Q: What does transition-state theory on rev-vdW-DF2//r2SCAN+rVV10 give for the etch step F2(g) → F (on a further Ge) + F (on its neighbour Ge and a further Ge), with the surface's Ge-Ge parted (the first reaction of F2 near the Si-Ge back bond of (*Ge)2SiF2; once the site has reacted with 1 F2) on F-terminated Si0.5Ge0.5(100)-(2×1) surface with one F per dimer atom (at a site where one Ge atom starts bonded to Si at 2.37, Ge at 2.43, Ge at 2.44, Ge at 2.44 Å, 1.22 nm² cell) (remark: r2SCAN+rVV10 missed its lab check on barriers; another bond may react more easily; one random arrangement of the alloy)?
A: The log10 of the reaction rate per free site (s⁻¹) from the gas at 1 Torr and 25 °C is 4.4, the log10 of the reaction rate per free site (s⁻¹) from the gas at 1 Torr and 250 °C is 4.0 and the log10 of the reaction rate per free site (s⁻¹) from the gas at 1 Torr and 600 °C is 3.9.

Task: estimate the r²SCAN result for cubic NiAl [No. 221] (under uniaxial tension along [111], all other stress components relaxed).
Answer: energy relative to the unstrained structure at 1% tensile strain 1.1 meV per atom, energy relative to the unstrained structure at 2.5% tensile strain 6.7 meV per atom, energy relative to the unstrained structure at 5% tensile strain 24.8 meV per atom, energy relative to the unstrained structure at 7.5% tensile strain 51.7 meV per atom, energy relative to the unstrained structure at 10% tensile strain 85.1 meV per atom and energy relative to the unstrained structure at 12.5% tensile strain 123.1 meV per atom

Task: estimate the scalar-relativistic r2SCAN result for an isolated Co⁰–Tc⁰ atom pair (lowest-energy electronic solution found, interaction potential in units of the bare nucleus–nucleus Coulomb energy) (remark: not checked against measurements).
Answer: screening function at an interatomic distance of 0.6 Å 0.0359, screening function at an interatomic distance of 0.7 Å 0.0224 and screening function at an interatomic distance of 0.8 Å 0.0143

Task: estimate the transition-state theory with Eckart tunneling on CCSD(T)//ωB97X-D3(BJ) result for the gas-phase protolysis Zn(C2H5)2 + HI → Zn(C2H5)I + C2H6 (remark: the same calculation in ωB97M-V missed its lab check on rates; its basis overbinds saddles with such heavy atoms, so the barrier is probably too low).
Answer: log10 of the high-pressure-limit rate constant (cm³ molecule⁻¹ s⁻¹) at 100 °C -15.6, log10 of the high-pressure-limit rate constant (cm³ molecule⁻¹ s⁻¹) at 200 °C -15.1, log10 of the high-pressure-limit rate constant (cm³ molecule⁻¹ s⁻¹) at 300 °C -14.8 and log10 of the high-pressure-limit rate constant (cm³ molecule⁻¹ s⁻¹) at 400 °C -14.5

Task: estimate the GGA-PBEsol result for polar orthorhombic (Pca21) Hf0.5Zr0.5O2 with Sc on 6.25% of the cation sites and compensating vacancies on 1.56% of the O sites ((001) film at +2% biaxial strain, one quasi-random Hf15Zr15Sc2O63 cell) (remark: not checked against measurements).
Answer: mean static relative permittivity at constant strain 26.4, film k value (static, out-of-plane, fixed strain) 27.0, mean optical dielectric constant 5.27, εa at fixed strain (static, long axis) 22.5, static dielectric constant along b at fixed strain 29.7 and static dielectric constant along the polar c axis at fixed strain 27.0

Task: estimate the r2SCAN-D4/SMD//B3LYP-D4 result for HF-mediated Si–O bond scission in the SiO2 model cluster Si(OH)2F-OSiH3 in water (no further explicit waters, etchant at 1 mol/L, associative path) (remark: this method missed its lab check; the change with temperature is unreliable).
Answer: decadic logarithm of the Eyring–Polanyi rate per bond in s⁻¹ at 80 °C with etchant at 1 mol dm⁻³ -0.5

Task: estimate the HSE06 on r2SCAN+rVV10 geometries result for a freestanding (001)-oriented HfO2 thin film 6 cation layers thick, cut from the ferroelectric orthorhombic Pca2_1 phase (bulk P ∥ c, 1 × [substitutional N_O on the +P face, H⁺(ads) on the −P face] per 26 Å² cell) (remark: not checked against measurements; sensitive to the arrangement of H; the k-mesh can miss a band edge).
Answer: electron affinity E_vac − EC (bulk EC, surface with positive bound polarization charge) 2.02 eV and Eea relative to the bulk conduction-band edge (negatively polarised face) 1.38 eV

Task: estimate the LAK on r2SCAN geometries result for an O atom (bonded to 4 Ga; 3.05 Å from the defect) at an O vacancy holding two H (charge +2; as one H on metal and a hydroxyl; the missing O was bonded to 3 Ga; nearest metals Ga at 2.0 Å, Ga at 2.2 Å, Ga at 2.6 Å, Ga at 3.2 Å and Ga at 3.4 Å) in amorphous In-Ga oxide (In:Ga = 1:5) (remark: such values missed their lab check; a learned potential made the glass).
Answer: C_Q (e²qQ/h) of ¹⁷O -1.79 MHz

Task: estimate the transition-state theory on r2SCAN+rVV10 (no better than guessing on published processes) result for the initial uptake of (2,4-dimethylpentadienyl)(ethylcyclopentadienyl)ruthenium after the inhibitor ethanol (100 Pa; a layer with a one-molecule gap in each cell wherever it stays) on bare TiN(100) versus amorphous Si3N4 with 4.3 NH2 and 4.3 NH per nm² (precursor at 10 Pa) (remark: this method missed its lab check on sticking probabilities; first steps on ideal surfaces, not a film's selectivity; one patch of a glass that a learned potential made; the limits are for a further step that takes 1 s or no time; the slab has a lower form; this approach missed its lab check on selectivity; uptake on Si3N4 is rough; uptake on TiN(100) is rough).
Answer: lower limit of log10 of the uptake rate on TiN(100) over that on Si3N4 at 150 °C -37.3 and upper-bound log10 uptake-rate ratio TiN(100)/Si3N4 at 150 °C -29.6

Task: estimate the ωB97X-D3(BJ) result for gaseous Bi(vinyl)3⁺ (doublet, cation of: trivinylbismuth).
Answer: smallest bismuth–carbon internuclear separation (central atom to ligand) 2.169 Å, longest Bi–C distance from the central atom to a ligand 2.181 Å, smallest angle subtended at bismuth by two bonded carbon atoms 107 ° and maximum C–Bi–C valence angle 108 °

Task: estimate the binary-encounter-Bethe (BEB) theory on Hartree-Fock orbitals with an ωB97M-V threshold result for gaseous Sb(OMe) (name: methoxoantimony) (remark: not checked against measurements).
Answer: peak value of the total electron ionisation cross-section Q_ion 8.84 Å² and electron energy at the ionization cross section maximum 67 eV

Q: What does PBEsol (partly with r2SCAN force constants) + T-matrix and Boltzmann transport give for the C vacancy in 4H-SiC (4H polytype, quasicubic carbon site, +2 charge state, without phonon-electron scattering, orientational average) (remark: the same calculation in r2SCAN missed its lab check on dopants that give free carriers; the defect's scattering is probably a little low; rough, as it's largely extrapolated to long waves; from a small supercell, whose images affect the defect strongly; a lower structure may have been missed; this charge state may not be the stable one)?
A: The lattice thermal conductivity κL (300 K, 1e21 defects/cm³) is 68.4 W m⁻¹ K⁻¹.

Task: estimate the r2SCAN with HSE06 band edges result for the Cr_{Ti} defect in cubic SrTiO3 [No. 221] (remark: less sure for a partly filled d or f shell; the host's gap is unsure; this method missed its lab check).
Answer: (+1/+2) CTL above the VBM 1.00 eV, (+1/+2) CTL below the CBM 2.33 eV, (0/+1) CTL above the VBM 1.29 eV, (0/+1) CTL below the CBM 2.04 eV, (−1/0) CTL above the VBM 1.63 eV and (−1/0) CTL below the CBM 1.70 eV

Task: estimate the PBEsol + defect scattering theory result for the Ge_{Rh} defect in cubic Rh [No. 225].
Answer: residual resistivity per atomic percent in the dilute limit 3.39 μΩ cm per at.%

Task: estimate the r²SCAN result for an In atom (neighbours O at 2.04, 2.07, 2.09 and 2.10 Å; nearest metal Ga at 3.17 Å; 2.56 Å from the defect) at an O vacancy (charge +1; the missing O was bonded to 3 In and 1 Ga; nearest metals In at 1.9 Å, In at 2.1 Å, Ga at 2.4 Å, In at 2.6 Å and In at 3.8 Å) in In-Ga-O in the amorphous phase (In:Ga at. ratio 1:1) (remark: a learned potential made the glass; this form is never the stable one in HSE06).
Answer: l = 0 component of the spin population in the atom's PAW augmentation sphere 0.003 electrons, p-projected spin density integrated over the atomic PAW sphere 0.003 electrons and atomic d spin population ρd within the PAW radius 0.002 electrons

Q: What does HSE06 on r2SCAN geometries give for an O atom (bonded to 3 In and 1 Zn; 3.16 Å from the defect) at an O vacancy (charge +2; the missing O was bonded to 3 In; nearest metals In at 2.1 Å, In at 2.3 Å, In at 2.5 Å, In at 2.9 Å and In at 3.4 Å) in amorphous phase of In-Ga-Zn-O with 10:1:1 cation stoichiometry (remark: such values missed their lab check; a learned potential made the glass)?
A: The C_Q (e²qQ/h) of ¹⁷O is -2.67 MHz.